Computed values

crystal  symmetry  system  method  remark  result  measured
Rh(CH$_2$CHCH$_2$)$_3$ + CH$_3$CH(CH$_3$)OH → Rh(CH$_3$CH(CH$_3$)O)(CH$_2$CHCH$_2$)$_2$ + CH$_3$CHCH$_2$ (protonolysis, gas phase)  -  -  PBE0-D3(BJ)//ωB97X-D3(BJ)  the same calculation in ωB97M-V missed its lab check on activation energies; the saddle lies below the separated products  activation enthalpy at 298 K relative to the separated reactants on the singlet surface 47.8 kJ/mol  -
amorphous In-Ga-Zn-O (In:Ga:Zn = 5:1:3)  -  O atom (neighbours Zn at 1.98 Å (which has 6 O), In at 2.07 Å (6 O), In at 2.11 Å (6 O)), undefected host, quenched structure no. 1, broadening width 1 eV, energies corrected to reproduce the experimental peak in ZnO  r2SCAN with half a core hole  such values missed their lab check; a learned potential made the glass  E$_{onset}$ (O K-edge, σ = 0.25 Mb) 531.04 eV; normalized first moment of the O K-edge XAS spectrum over 528–548 eV 538.31 eV; energy position of peak 1 of 5 in the O K-edge X-ray absorption near-edge structure 533.1 eV; energy of the 2nd of 5 peaks in the O K-edge XANES 536.1 eV; photon energy at the 3rd of 5 O K-edge absorption maxima 537.8 eV; 4th peak energy in O K-XANES (of 5 peaks) 539.7 eV  -
diamond cubic Si  Fd-3m  S on Si's site next to a vacancy of Si, net spin 1 μB at charge +1 and 0 μB at charge 0  DD-r2SCAN  the spin is unsure; a lower electronic state was found; other motions may carry the capture; the carrier moves to other atoms on the way, and a lower barrier may exist; such barriers missed their lab check, and real ones can be far lower  Marcus activation energy for hole capture by the defect in charge state 0 0.09 eV  -
am-InGaZnO$_4$  -  Ga atom (bonded to 4 O; 3.51 Å from the defect) at interstitial H (charge +1; as a hydroxyl; nearest metals Ga at 2.5 Å, Zn at 2.5 Å, Zn at 2.5 Å, Zn at 2.6 Å and Ga at 3.0 Å)  LAK on r2SCAN geometries  such values missed their lab check; a learned potential made the glass  ⁷¹Ga C_Q 9.5 MHz  -
gas-phase ion-pair process e⁻ + SiCl$_3$(OAc) → SiCl$_3$⁺ + OAc⁻ + e⁻  -  -  PBE0-D3(BJ)//ωB97X-D3(BJ)  not checked against measurements  minimum energy thermochemically required for the reaction at 0 K 9.59 eV  -
intermediate of the gas-phase ligand exchange Ni(CH2CHCH2)Cp + BH3 → NiHCp + BH2CH2CHCH2  -  singlet, both breaking and forming bonds present  ωB97M-V//ωB97X-D3(BJ)  not checked against measurements  enthalpy relative to the separated reactants at 298 K -82.9 kJ/mol  -
HfZrO$_4$  Pc, monoclinic  Zr vacancy (V$_{\mathrm{Zr}}$), M$_{tot}$ = 1 μ_B at q = -1, M$_{tot}$ = 0 μ_B at q = -2  DD-r2SCAN  such barriers missed their lab check, and real ones can be far lower  classical electron-capture energy barrier from the crossing of the configuration-coordinate curves, initial charge -1 1.16 eV; E$_b$ (Marcus), electron capture, q = -1 1.03 eV  -
m-phase ZrO$_2$ (P21/c) containing scandium at 6.25% and niobium at 6.25% of all cations  -  fully relaxed, single Zr$_{28}$Sc$_2$Nb$_2$O$_{64}$ SQS  GGA-PBEsol  not checked against measurements  minimum pseudocubic lattice parameter 5.111 Å; second-longest pseudocubic lattice parameter 5.195 Å; longest pseudocubic axis 5.282 Å  -
dehydrated amorphous SiO$_2$ surface exposing strained silicon atoms and bearing 1.4 free OH groups per square nanometer  -  C atom (in C4H10O3P; bonded to 3 H and C) of reacted BuPO3H2 (split into C4H10O3P (on Si) and H (on O)), adsorbed at a surface density of 0.69 × 10¹⁴ per cm²  PBEsol ΔSCF on r2SCAN+rVV10 geometries  not checked against measurements; one small patch, and a learned potential made the glass; the surface is metastable, as it has a lower form; other products may be lower  core-level C 1s binding-energy shift (relative to C bonded to 3 H and C in gaseous BuPO3H2) -0.25 eV  -
a C dangling bond (backed by three Si) near the interface of Al2O3 on 4H-SiC(0001)  -  1.0 Å into the 4H-SiC from interface 2, the C face, (000-1), of 4H-SiC against Al2O3, total charge 0, reaction: among the atoms of C• + H2, a step that breaks C-H and Al-H and forms C-H, Al-H and Al-H  RPBE  one path at one site in one model; a more direct path may be much lower; an end point may not be fully relaxed; more than one step, with one saddle converged; the path dips below its start; the same calculation in HSE06 missed its lab check  E$_a$,fwd 0.29 eV  -
solid Sc(C5HMe4)2(allyl) (C5HMe4 has SMILES Cc1c(C)c(C)[cH-]c1C)  -  4 formula units per primitive cell of the P21/c molecular crystal  r2SCAN+rVV10//rev-vdW-DF2  the same calculation in rev-vdW-DF2 missed its lab check on differences between like compounds  magnitude of the static lattice energy (vibrations neglected) 132.3 kJ/mol; estimated sublimation enthalpy ΔH$_{sub}$ at 298 K (static ΔE$_{sub}$ − 2RT) 127.4 kJ/mol  -
hydrogen interstitial defect in a-In-Ga-O, In/Ga = 1/2  -  180-atom cell, configuration 4  HSE06 + transition-state theory with r2SCAN prefactors  a learned potential made the glass; the activation energy is too high, to judge by measurements  log₁₀(D / cm² s⁻¹) in charge state +1 at 100 °C -22.1; log₁₀(D / cm² s⁻¹) in charge state +1 at 200 °C -17.8; log₁₀(D / cm² s⁻¹) in charge state +1 at 300 °C -15.0; log₁₀(D / cm² s⁻¹) in charge state +1 at 400 °C -13.0  -
single Ti atom on freestanding monolayer h-BN with one B vacancy  -  -  rev-vdW-DF2 on r2SCAN+rVV10 geometries  not checked against measurements; leaving the opening costs more  barrier to cross the sheet from its landing position 1.23 eV  -
uncovered (111) face of CoSi$_2$ with a terminal silicon–cobalt–silicon trilayer  -  surface Si atom (bonded to 3 Co and 3 Si, and to C of the adsorbate; level with the adsorbate-free surface's top heavy atom) beside reacted GaEt3 (split into C4H10Ga (on Co and Si) and C2H5 (on Si)), adsorbed at a surface density of 0.91 × 10¹⁴ per cm²  r2SCAN ΔSCF on r2SCAN+rVV10 geometries  its lab check passed, but had no case like this; other products may be lower  Si 2p3/2 core-level binding energy (CLBE, Fermi-level reference, aligned to one measured peak) 98.90 eV; Si 2p3/2 core-level shift with respect to the substrate line -0.49 eV; Si 2p3/2 core-level shift excluding final-state screening, relative to the same line of the substrate -0.49 eV; final-state (screening) contribution to the Si 2p3/2 binding energy shift from the substrate line 0.00 eV  -
B2 PdCu  Pm$\bar{3}$m, cubic  -  GGA-PBEsol  -  unit cell dimension a 2.9617 Å  a = 2.96 Å (β, cP2)
clean NiSi(010) (Pnma setting, b the shortest axis)  -  Ni atom (bonded to 8 C) of intact adsorbed NiCp2, adsorbed at a surface density of 0.89 × 10¹⁴ per cm²  r2SCAN ΔSCF on r2SCAN+rVV10 geometries  its lab check passed, but had no case like this; the thin slab distorts; the surface is metastable, as it has a lower form; partly dissociated, with a bond stretched by over 18%; its calibration, in a metal, may not carry over; a charge-transfer final state, so the main line may lie higher; less sure for a transition metal in a compound  Ni 2p3/2 core-level binding energy (CLBE, Fermi-level reference, aligned to one measured peak) 853.26 eV  -
cleavage of the Si–N bond by aqueous OH⁻ in the Si(OH)$_3$-NHCH$_3$ cluster model of SiCN  -  associative pathway, 3 additional explicit waters, etchant concentration 1 mol/L  PBE0-D3(BJ)/SMD//B3LYP-D4  this method missed its lab check; in ωB97M-V/SMD it lies below a neighboring minimum, so is no barrier from that side  Gibbs free energy of TS3 (H transfer) relative to the separated reactants at 25 °C 1.2 kJ/mol  -
SiMe3(OMe) adsorbed on fluorinated monoclinic HfO2(-111), with 18.3 F per nm²  -  non-dissociative adsorption, θ = 0.76 nm⁻²  r2SCAN+rVV10  not checked against measurements; the surface is metastable, as it has a lower form; a bond of the surface opens  binding energy to the surface (negative if bound) -1.20 eV  -
gaseous GeMe3(Me-amd)⁺  -  doublet, cation of: (N,N'-dimethylacetamidinato)trimethylgermane  ωB97X-D3(BJ)  -  vibrational zero-point energy 6.591 eV  -
the aqueous reaction CH3C(O)OOH + H14OSi9 (SMILES O[Si]12[SiH2][SiH]3[SiH2][SiH]([SiH2][SiH]1[SiH2]3)[SiH2]2) → CH3COOH + H14O2Si9 (SMILES O[Si]12O[SiH2][SiH]3[SiH2][SiH]([SiH2][SiH]1[SiH2]3)[SiH2]2)  -  undissociated molecules at 1 mol/L in pure water, no explicit solvent  ωB97M-V/C-PCM//B3LYP-D4  checked against only a few measurements  reaction Gibbs energy Δ$_r$G at 25 °C -511.6 kJ/mol  -
Cl-Si(100) (2×1, singly terminated dimer atoms) relative to a-SiO$_2$ at a surface OH coverage of 4.1 nm⁻²  -  initial uptake of SiH4 with no inhibitor, precursor gas at 10 Pa  transition-state theory on r2SCAN+rVV10 (no better than guessing on published processes)  this method missed its lab check on sticking probabilities; first steps on ideal surfaces, not a film's selectivity; one patch of a glass that a learned potential made; the limits are for a further step that takes 1 s or no time; the slab has a lower form; this approach missed its lab check on selectivity  lower-limit uptake-rate ratio of chlorine-passivated silicon to SiO$_2$ at 400 °C (log10 scale) -9.7; lower-limit uptake-rate ratio of chlorine-passivated silicon to SiO$_2$ at 500 °C (log10 scale) -10.1; lower-limit uptake-rate ratio of chlorine-passivated silicon to SiO$_2$ at 600 °C (log10 scale) -10.5; upper limit of the log10 uptake rate ratio, Cl-terminated Si vs. SiO$_2$, at 400 °C -2.3; upper limit of the log10 uptake rate ratio, Cl-terminated Si vs. SiO$_2$, at 500 °C -1.9; upper limit of the log10 uptake rate ratio, Cl-terminated Si vs. SiO$_2$, at 600 °C -1.6  -
the gas-phase reaction SeCl(SMe) → SeCl + SMe  -  -  r2SCAN-D4//PBE0-D3(BJ)  not checked against measurements  enthalpy of bond dissociation at 298 K 240.6 kJ/mol  -
perovskite SrTiO3 with 1 Zn for Ti and 1 O vacancy in 4 formula units  -  lowest arrangement found, stress-free, space group Cm, pseudocubic axes a ≤ b ≤ c, single domain at 0 K and fixed strain  r2SCAN+rVV10 with PBEsol's Born charges and ε∞  this method missed its lab check; a very soft mode makes the permittivity uncertain along one axis; the cell is polar, so this may be a frozen ferroelectric's response; its symmetry isn't settled; omits the quantum motion that keeps real SrTiO3 non-polar  avg. static dielectric constant κ 144; a-axis static dielectric constant 65.4; static permittivity in the b direction 171; c-axis static dielectric constant 194  -
rock salt MgO  -  Mg-site Co (Co$_{\mathrm{Mg}}$), charge state 0, 3 unpaired spins  r2SCAN + T-matrix and Boltzmann transport  this method missed its lab check; leaves out scattering by the defect's spin or reorientation  number density of defects degrading the 300 K lattice thermal conductivity by 10% 5.4e+19 cm^-3  -
a-Al$_2$O$_3$ (7.2 OH/nm²)  -  reaction O-[C4H12NSi]* + WF6 → O-WF5* + [C4H12NSi]F at a full inhibitor layer of bis(dimethylamino)dimethylsilane (bound by SiMe2(NMe2)2 + H* → SiC4H12N* + C2H7N; 1.8 per nm²), less one molecule per cell,, 1.11 nm² supercell  HSE06-D3(BJ)//r2SCAN+rVV10  not checked against measurements; an unconfirmed saddle; one patch of a glass that a learned potential made; other bonds change too; the slab has a lower form  energy of the transition state with respect to the separated reactants -0.22 eV; barrier height measured from the adsorbed state 0.83 eV  -
TaN(100) (cubic, clean, distorted)  -  surface N atom (bonded to 5 Ta, and to Mo of the adsorbate; 0.6 Å below the adsorbate-free surface's top heavy atom) beside intact adsorbed MoO2Cl2, adsorbed at a surface density of 0.65 × 10¹⁴ per cm²  r2SCAN on r2SCAN+rVV10 geometries  the thin slab distorts; the surface is metastable, as it has a lower form  net Bader charge of the nitrogen atom in the ground state -1.73 e; atoms-in-molecules (AIM) charge on N with the core vacancy present and its charge counted -1.44 e  -
Au  Fm$\bar{3}$m, cubic  S substituting for Au in an off-center position  r²SCAN  -  defect relaxation volume (216-site supercell) 5.1 Å3; nearest defect atom–Au distance 2.49 Å; Δr(S), displacement of the defect atom from the site centre 0.74 Å; QTAIM charge of the S defect atom -0.33 e  -
transformation of HF plus SiCl(OH)(OSiH$_3$)$_2$ into HCl plus SiF(OH)(OSiH$_3$)$_2$ under aqueous conditions  -  un-ionized molecules at 1 M in pure water, without explicit solvation  DLPNO-CCSD(T)/CBS//B3LYP-D4 plus ωB97M-V/SMD solvation  checked against only a few measurements; the continuum hydrates HF too weakly  reaction Gibbs energy Δ$_r$G at 25 °C -45.1 kJ/mol  -
amorphous In-Ga-Zn-O (In:Ga:Zn = 1:3:6)  -  O atom (bonded to 1 Ga and 2 Zn at 1.83 to 1.92 Å), defect-free quenched configuration #1  r2SCAN with semicore states  such values missed their lab check; a learned potential made the glass  oxygen-17 quadrupolar coupling C_Q 4.42 MHz  -
the aqueous cleavage of the Ge-Ge bond of GeF3-GeH3 (a cluster model of germanium) by HF2⁻  -  3 further explicit waters, etchant at 1 mol/L, associative path  PBE0-D3(BJ)/SMD//B3LYP-D4  this method missed its lab check; B3LYP-D4 and ωB97M-V disagree, so the saddle may be misplaced; ωB97M-V's barriers for Ge and SiGe are far above those from measured etch rates  free energy of activation ΔG$_{act}$ (25 °C, max. rise from reactants or any prior minimum) 134.0 kJ/mol; log10 of the Eyring rate constant per bond (s⁻¹) at 25 °C and 1 M etchant -10.7  -
clean w-ZnO(10$\bar{1}$0)  -  reaction MoO2Cl* → MoO2* + Cl* (further dissociation; following MoO2Cl2 → MoO2Cl* + Cl*; the grafted Mo is bonded to two O of the surface), 1.34 nm² surface cell  transition-state theory on HSE06-D3(BJ)//r2SCAN+rVV10  not checked against measurements  log10 of the rate constant in s⁻¹ at 100 °C 9.1; log10 of the rate constant in s⁻¹ at 200 °C 10.0; log10 of the rate constant in s⁻¹ at 300 °C 10.6; log10 of the rate constant in s⁻¹ at 400 °C 11.0  -
aqueous oxidation of the Si-H bond of Si(OSiH3)2(SiH3)-H (a cluster model of silicon's native oxide) by peracetic acid  -  3 extra explicit H2O, [etchant] = 1 M, multistep oxidation pathway  ωB97M-V/SMD//B3LYP-D4  this method missed its lab check  ΔE‡_elec(gas) contribution to ΔG‡ (25 °C) 40.2 kJ/mol; continuum solvation component of the Gibbs free energy barrier at 25 °C -10.2 kJ/mol; vibrational zero-point term in the activation Gibbs energy at T = 25 °C 6.5 kJ/mol; thermal contribution to the activation enthalpy (excluding zero-point energy) at 25 °C -5.3 kJ/mol; entropic barrier −TΔS‡ at 25 °C 70.3 kJ/mol  -